compound & symmetry & system & method & remark & result \\
\hline
tetragonal ZrNbPd$_{12}$Sb$_2$ & I4/mmm, #139 & - & r²SCAN & - & D(E) averaged from about 0.4 eV below to about 0.4 eV above E$_F$ 0.462 states/eV per atom \\
monoclinic NiV$_2$S$_4$ & C2/m, #12 & - & GGA-PBEsol & - & D(E) averaged from about 0.4 eV below to about 0.4 eV above E$_F$ 0.682 states/eV per atom; Voigt–Reuss–Hill shear modulus 69.68 GPa; VRH-averaged elastic modulus E 175.2 GPa; Poisson's ratio from the Hill-averaged bulk and shear moduli 0.257; isotropic aggregate V$_P$ 6.606 km s⁻¹; polycrystalline shear wave velocity 3.779 km s⁻¹ \\
orthorhombic Mo$_2$C & - & +1.5% (100) biaxial strain & HISS & - & D(E) averaged from about 0.4 eV below to about 0.4 eV above E$_F$ 0.388 states/eV per atom; E$_{strain}$ 8.949 meV/atom; average in-plane stress (tensile positive) 7.999 GPa \\
trigonal Hf$_3$Ta$_2$WN$_6$ & P3m1, #156 & - & TM & - & D(E) averaged from about 0.4 eV below to about 0.4 eV above E$_F$ 0.320 states/eV per atom \\
Fe6CoRh & P-4m2 & - & GGA-PBEsol & - & D(E) averaged from about 0.4 eV below to about 0.4 eV above E$_F$ 0.892 states/eV per atom; degree of spin polarisation around E$_F$ -10.78 %; maximum spin magnetic moment on a single atom 2.562 Bohr magnetons \\
hexagonal WTiCrC$_3$ & P$\bar{6}$m2, #187 & ordering with P$\bar{6}$m2 symmetry, 14% of pairs unlike & HSE & - & D(E) averaged from about 0.4 eV below to about 0.4 eV above E$_F$ 0.247 states/eV per atom; degree of spin polarisation around E$_F$ 23.34 %; maximum spin magnetic moment on a single atom 1.493 Bohr magnetons \\
Ir2ZnAl & Fm-3m & - & rVV10 & doubtful & D(E) averaged from about 0.4 eV below to about 0.4 eV above E$_F$ 0.267 states/eV per atom \\
tetragonal Y$_2$Pd$_{12}$BiSb & I4/mmm, #139 & - & MS-PBEl & - & D(E) averaged from about 0.4 eV below to about 0.4 eV above E$_F$ 0.441 states/eV per atom \\
trigonal PbGe$_{14}$Si & P3m1, #156 & under an applied pressure of 1 GPa & r²SCAN & - & D(E) averaged from about 0.4 eV below to about 0.4 eV above E$_F$ 0.095 states/eV per atom \\
monoclinic Ge$_2$Pb$_7$C$_3$ & Cm, #8 & - & GGA-PBEsol & - & D(E) averaged from about 0.4 eV below to about 0.4 eV above E$_F$ 0.363 states/eV per atom \\
rhombohedral CoAg$_4$Al$_3$ & R3m, #160 & ferromagnetic (0001) planes stacked antiferromagnetically & N12 & - & D(E) averaged from about 0.4 eV below to about 0.4 eV above E$_F$ 0.431 states/eV per atom; maximum spin magnetic moment on a single atom 0.539 Bohr magnetons \\
monoclinic Fe$_2$Pt$_3$Pd$_7$ & C2/m, #12 & - & SOGGA & - & D(E) averaged from about 0.4 eV below to about 0.4 eV above E$_F$ 1.073 states/eV per atom; degree of spin polarisation around E$_F$ -23.96 %; maximum spin magnetic moment on a single atom 3.281 Bohr magnetons \\